DFT results

At the HSE06 level, a near-interface Ge dangling-bond defect backed by one Ge and two Si at SiO₂ on relaxed Si₀.₂₅Ge₀.₇₅(001) (z = 1.4 Å into Si₀.₂₅Ge₀.₇₅, with z = 0 at interface 1) (remark: one site in one model; one charge is only metastable; this method failed its lab check on Si and SiC) shows an E(+1/0) − EV, with EV of Si₀.₂₅Ge₀.₇₅ of -0.04 eV, an EC − Et (+1/0, Si₀.₂₅Ge₀.₇₅) of 0.87 eV, an E(+1/0) − EV, with EV of amorphous SiO₂ of 4.31 eV and an E_CBM(a-SiO₂) − ε(+1/0) of 3.16 eV.